Simulation summary

Boltzmann equation in PET-MAD, on a structure that the potential relaxed and DFT didn't predicts that orthorhombic PtSiS in Pmn2₁ (temperature: 300) has a MLIP-BTE fraction of phonon thermal conductivity arising from intermode tunneling at room temperature of 0.09 %, a MLIP-BTE ratio of four-phonon to total scattering for heat-conducting modes at room temperature of 3.4 %, a thermal-conductivity-weighted median phonon mean free path at room temperature from the BTE with a machine-learning interatomic potential of 178.8 nm, a BTE-calculated a-axis lattice thermal conductivity κL at room temperature using a machine learning potential (MLP) of 36.37 W/(m·K), a bb component of the lattice thermal conductivity tensor at room temperature (BTE with MLIP force constants) of 20.38 W/(m·K) and a MLIP-based BTE lattice thermal conductivity along c at room temperature of 34.48 W/(m·K).
Boltzmann equation in PET-MAD, on a structure that the potential relaxed and DFT didn't gives rhombohedral Pt₁₅Sn₁₄S₁₈ in R3 (temperature: 300) a MLIP-BTE fraction of phonon thermal conductivity arising from intermode tunneling at room temperature of 6.37 %, a MLIP-BTE ratio of four-phonon to total scattering for heat-conducting modes at room temperature of 4.6 %, a thermal-conductivity-weighted median phonon mean free path at room temperature from the BTE with a machine-learning interatomic potential of 66.6 nm, a BTE-calculated a-axis lattice thermal conductivity κL at room temperature using a machine learning potential (MLP) of 2.22 W/(m·K), a bb component of the lattice thermal conductivity tensor at room temperature (BTE with MLIP force constants) of 2.22 W/(m·K) and a MLIP-based BTE lattice thermal conductivity along c at room temperature of 2.28 W/(m·K).
Boltzmann equation in PET-MAD, on a structure that the potential relaxed and DFT didn't gives tetragonal KLaPt₂O₄ in P4/mmm (temperature: 300) a MLIP-BTE fraction of phonon thermal conductivity arising from intermode tunneling at room temperature of 4.02 %, a MLIP-BTE ratio of four-phonon to total scattering for heat-conducting modes at room temperature of 10.4 %, a thermal-conductivity-weighted median phonon mean free path at room temperature from the BTE with a machine-learning interatomic potential of 15.8 nm, a BTE-calculated a-axis lattice thermal conductivity κL at room temperature using a machine learning potential (MLP) of 9.29 W/(m·K), a bb component of the lattice thermal conductivity tensor at room temperature (BTE with MLIP force constants) of 9.29 W/(m·K) and a MLIP-based BTE lattice thermal conductivity along c at room temperature of 0.86 W/(m·K).
Boltzmann equation in PET-OMat, on a structure that the potential relaxed and DFT didn't predicts that GdSiBO5 in P21/c (temperature: 300) has a MLIP-BTE fraction of phonon thermal conductivity arising from intermode tunneling at room temperature of 6.27 %, a MLIP-BTE ratio of four-phonon to total scattering for heat-conducting modes at room temperature of 2.2 %, a thermal-conductivity-weighted median phonon mean free path at room temperature from the BTE with a machine-learning interatomic potential of 48.1 nm, a BTE-calculated a-axis lattice thermal conductivity κL at room temperature using a machine learning potential (MLP) of 5.75 W/(m·K), a bb component of the lattice thermal conductivity tensor at room temperature (BTE with MLIP force constants) of 6.83 W/(m·K) and a MLIP-based BTE lattice thermal conductivity along c at room temperature of 5.72 W/(m·K).
Boltzmann equation in PET-MAD, on a structure that the potential relaxed and DFT didn't gives orthorhombic Cs₂Rb₂Mg₃Br₂Cl₈ in Cmce (temperature: 300) a MLIP-BTE fraction of phonon thermal conductivity arising from intermode tunneling at room temperature of 49.79 %, a MLIP-BTE ratio of four-phonon to total scattering for heat-conducting modes at room temperature of 17.7 %, a thermal-conductivity-weighted median phonon mean free path at room temperature from the BTE with a machine-learning interatomic potential of 5.6 nm, a BTE-calculated a-axis lattice thermal conductivity κL at room temperature using a machine learning potential (MLP) of 0.48 W/(m·K), a bb component of the lattice thermal conductivity tensor at room temperature (BTE with MLIP force constants) of 0.28 W/(m·K) and a MLIP-based BTE lattice thermal conductivity along c at room temperature of 0.49 W/(m·K).
Boltzmann equation in PET-MAD, on a structure that the potential relaxed and DFT didn't gives KBC5 in Amm2 (temperature: 300) a MLIP-BTE fraction of phonon thermal conductivity arising from intermode tunneling at room temperature of 0.91 %, a MLIP-BTE ratio of four-phonon to total scattering for heat-conducting modes at room temperature of 6.7 %, a thermal-conductivity-weighted median phonon mean free path at room temperature from the BTE with a machine-learning interatomic potential of 45.0 nm, a BTE-calculated a-axis lattice thermal conductivity κL at room temperature using a machine learning potential (MLP) of 6.32 W/(m·K), a bb component of the lattice thermal conductivity tensor at room temperature (BTE with MLIP force constants) of 95.24 W/(m·K) and a MLIP-based BTE lattice thermal conductivity along c at room temperature of 102.73 W/(m·K).
In experiments on La2S3 (γ, Th3P4-defect structure, I-43d), the thermal conductivity is 2.3 W/(m K). Boltzmann equation in PET-MAD, on a structure that the potential relaxed and DFT didn't gives La2S3 in Immm (temperature: 300) a MLIP-BTE fraction of phonon thermal conductivity arising from intermode tunneling at room temperature of 1.71 %, a MLIP-BTE ratio of four-phonon to total scattering for heat-conducting modes at room temperature of 7.3 %, a thermal-conductivity-weighted median phonon mean free path at room temperature from the BTE with a machine-learning interatomic potential of 49.1 nm, a BTE-calculated a-axis lattice thermal conductivity κL at room temperature using a machine learning potential (MLP) of 7.13 W/(m·K), a bb component of the lattice thermal conductivity tensor at room temperature (BTE with MLIP force constants) of 3.34 W/(m·K) and a MLIP-based BTE lattice thermal conductivity along c at room temperature of 5.90 W/(m·K).
Boltzmann equation in PET-MAD, on a structure that the potential relaxed and DFT didn't gives hexagonal LaSbSiO₆ in P6̄c2 (temperature: 300) a MLIP-BTE fraction of phonon thermal conductivity arising from intermode tunneling at room temperature of 2.61 %, a MLIP-BTE ratio of four-phonon to total scattering for heat-conducting modes at room temperature of 2.8 %, a thermal-conductivity-weighted median phonon mean free path at room temperature from the BTE with a machine-learning interatomic potential of 40.8 nm, a BTE-calculated a-axis lattice thermal conductivity κL at room temperature using a machine learning potential (MLP) of 11.43 W/(m·K), a bb component of the lattice thermal conductivity tensor at room temperature (BTE with MLIP force constants) of 11.43 W/(m·K) and a MLIP-based BTE lattice thermal conductivity along c at room temperature of 10.90 W/(m·K).
Boltzmann equation in PET-MAD, on a structure that the potential relaxed and DFT didn't gives rhombohedral CuCdScO₃ in R3m (temperature: 300) a MLIP-BTE fraction of phonon thermal conductivity arising from intermode tunneling at room temperature of 5.04 %, a MLIP-BTE ratio of four-phonon to total scattering for heat-conducting modes at room temperature of 18.5 %, a thermal-conductivity-weighted median phonon mean free path at room temperature from the BTE with a machine-learning interatomic potential of 14.7 nm, a BTE-calculated a-axis lattice thermal conductivity κL at room temperature using a machine learning potential (MLP) of 3.77 W/(m·K), a bb component of the lattice thermal conductivity tensor at room temperature (BTE with MLIP force constants) of 3.77 W/(m·K) and a MLIP-based BTE lattice thermal conductivity along c at room temperature of 4.42 W/(m·K).
Boltzmann equation in PET-MAD, on a structure that the potential relaxed and DFT didn't predicts that tetragonal LaZnAsO in P4/nmm (temperature: 300) has a MLIP-BTE fraction of phonon thermal conductivity arising from intermode tunneling at room temperature of 2.48 %, a MLIP-BTE ratio of four-phonon to total scattering for heat-conducting modes at room temperature of 6.3 %, a thermal-conductivity-weighted median phonon mean free path at room temperature from the BTE with a machine-learning interatomic potential of 21.6 nm, a BTE-calculated a-axis lattice thermal conductivity κL at room temperature using a machine learning potential (MLP) of 7.55 W/(m·K), a bb component of the lattice thermal conductivity tensor at room temperature (BTE with MLIP force constants) of 7.55 W/(m·K) and a MLIP-based BTE lattice thermal conductivity along c at room temperature of 2.46 W/(m·K).
Boltzmann equation in PET-MAD, on a structure that the potential relaxed and DFT didn't gives tetragonal B₅As₄P in I4̄ (temperature: 300) a MLIP-BTE fraction of phonon thermal conductivity arising from intermode tunneling at room temperature of 0.04 %, a MLIP-BTE ratio of four-phonon to total scattering for heat-conducting modes at room temperature of 7.4 %, a thermal-conductivity-weighted median phonon mean free path at room temperature from the BTE with a machine-learning interatomic potential of 511.8 nm, a BTE-calculated a-axis lattice thermal conductivity κL at room temperature using a machine learning potential (MLP) of 256.98 W/(m·K), a bb component of the lattice thermal conductivity tensor at room temperature (BTE with MLIP force constants) of 256.98 W/(m·K) and a MLIP-based BTE lattice thermal conductivity along c at room temperature of 260.47 W/(m·K).
Boltzmann equation in PET-MAD, on a structure that the potential relaxed and DFT didn't gives monoclinic ordered Zr₀.₅Ti₀.₅O₂ in P2/c (temperature: 300) a MLIP-BTE fraction of phonon thermal conductivity arising from intermode tunneling at room temperature of 11.36 %, a MLIP-BTE ratio of four-phonon to total scattering for heat-conducting modes at room temperature of 3.4 %, a thermal-conductivity-weighted median phonon mean free path at room temperature from the BTE with a machine-learning interatomic potential of 8.1 nm, a BTE-calculated a-axis lattice thermal conductivity κL at room temperature using a machine learning potential (MLP) of 5.94 W/(m·K), a bb component of the lattice thermal conductivity tensor at room temperature (BTE with MLIP force constants) of 3.89 W/(m·K) and a MLIP-based BTE lattice thermal conductivity along c at room temperature of 7.05 W/(m·K).